First-principles data

[DFT (PBEsol)] Cs4As3Cl3 (Cm), +1% biaxial strain in the (001) plane: V/N = 40.8 Å^3/atom
[PBE+D3(BJ)] In2AlPAs2 (Cm, #8): V/N = 25.4 Å^3/atom